First-principles data

## MoO2(CH3)Cl* → MoO2Cl* + CH3* on Mo(110)
r²SCAN+rVV10//rev-vdW-DF2 results
remark: this method puts whole depositions too far uphill
energy change of the surface reaction, each species adsorbed on its own: -0.41 eV

## the reaction cyclo[C(CF3)CHC(CF3)OSiHO]* → SiHOC(CF3)(CHC(CF3)(O))* on Cu(111)
optB88-vdW//rev-vdW-DF2 results
remark: not checked against measurements
energy change of the surface reaction, each species adsorbed on its own: 1.03 eV

## methylated amorphous SiO2 (a model of SiOCH), with 2.8 Si-CH3 and 1.4 OH per nm², carrying the product of O-H* + Ru(EtCp)(dmpd) → O-Ru(EtCp)* + Hdmpd, reaction Ru(EtCp)* + H2 → RuH* + EtCpH, 1.45 nm² cell
ωB97M-V//r²SCAN+rVV10 results
remark: not checked against measurements; a structure isn't fully relaxed; one patch of a glass that a learned potential made; the precursor's own reaction is doubtful; the slab may have a lower form
E(separated products) − E(separated reactants): 3.56 eV

## CHCHC(O)CHCCHC* + O* → CCHC(O)CHCCHC* + OH* step on the (0001) surface of Ru
r²SCAN+rVV10//rev-vdW-DF2 results
remark: not checked against measurements
energy change of the surface reaction, each species adsorbed on its own: 0.41 eV

## Mo native oxide, modeled as a-MoO3 with 4.1 OH/nm², reaction O-H* + Hf(NMe2)4 → O-Hf(NMe2)3* + HNMe2 (Hf(NMe2)4 = tetrakis(dimethylamido)hafnium) at a full inhibitor layer of acetic acid (bound by AcOH + OH* → C2H3O2* + H2O; 4.1 per nm²), less one molecule per cell,, supercell area of 1.46 nm²
optB88-vdW//r²SCAN+rVV10 results
remark: not checked against measurements; a structure isn't fully relaxed; one patch of a glass that a learned potential made; the reference layer relaxed to a lower form
E(separated products) − E(separated reactants): -2.09 eV

## the reaction SiBrI2* → SiI2* + Br* on Si-terminated hexagonal MoSi2(10-11)
optB88-vdW//rev-vdW-DF2 results
remark: not checked against measurements; the surface itself rearranges
energy change of the surface reaction, each species adsorbed on its own: -0.79 eV

## the reaction AlH3(N(CH3)3)* → AlH2(N(CH3)3)* + H* on Al/Ir-terminated IrAl(110)
rev-vdW-DF2 results
remark: this method puts whole depositions too far uphill; a bond is so stretched that an adsorbate may be little more than its pieces
energy change of the surface reaction, each species adsorbed on its own: -0.14 eV

## reaction Ti(N(CH3)2)(Cp)* → Ti(Cp)* + N(CH3)2* on Al-terminated γ-TiAl(110)
r²SCAN+rVV10//rev-vdW-DF2 results
remark: this method puts whole depositions too far uphill; the energy of spin polarization is rev-vdW-DF2's; the slab's lower magnetic state isn't used
energy change of the surface reaction, each species adsorbed on its own: 0.22 eV

## the reaction AlH2(CH3)* → AlH(CH3)* + H* on Al/Co-terminated CoAl(110)
RPBE//rev-vdW-DF2 results
remark: this method puts whole depositions too far uphill
energy change of the surface reaction, each species adsorbed on its own: -0.16 eV

## scission of surface-bound CH3N(CH)CHCHNCH3 into surface-bound CH3NCHCH and CH3NCH on the Co/Si termination of CoSi(100)
RPBE//rev-vdW-DF2 results
remark: not checked against measurements
energy change of the surface reaction, each species adsorbed on its own: -0.32 eV

## the reaction WCl6* + AlH2* → WCl5* + AlH2Cl* on W(110)
rev-vdW-DF2 results
remark: this method puts whole depositions too far uphill
energy change of the surface reaction, each species adsorbed on its own: -3.99 eV

## decomposition of adsorbed SiI3N(C(CH3)(NCH3))(CH3) to adsorbed SiI2N(C(CH3)(NCH3))(CH3) and an adsorbed iodine atom on the silicon-terminated (011) surface of IrSi (indexed with b < a < c)
r²SCAN+rVV10//rev-vdW-DF2 results
remark: not checked against measurements; a lower, chelated state may have been missed
energy change of the surface reaction, each species adsorbed on its own: -2.60 eV

## germanium monolayer on silicon (001)-(2×1), hydrogen-passivated away from the reaction site, reaction C2H5* → H* + C2H4(g) (β-hydride elimination; the group's β H atom goes to the Ge atom that bore the alkyl) at the two atoms of one dimer (Ge-C2H5 and Ge-H), surface supercell of 2.36 nm²
r²SCAN+rVV10 results
remark: not checked against measurements
reaction energy including product desorption: 1.54 eV

## loss of one H atom from adsorbed CH2OH to the Al/Sc-terminated Al3Sc(111) surface, leaving CHOH* and H*
RPBE//rev-vdW-DF2 results
remark: not checked against measurements
energy change of the surface reaction, each species adsorbed on its own: 0.02 eV

## elementary step *CH3N → *CH2N + *H on the Si/Ti-terminated (131) facet of TiSi2 (C54 structure, a < b < c)
optB88-vdW//rev-vdW-DF2 results
remark: not checked against measurements
energy change of the surface reaction, each species adsorbed on its own: 0.36 eV

## loss of one H atom from adsorbed AlH3 to the Al/Ni-terminated NiAl(110) surface, leaving AlH2* and H*
rev-vdW-DF2 results
remark: this method puts whole depositions too far uphill
energy change of the surface reaction, each species adsorbed on its own: -0.20 eV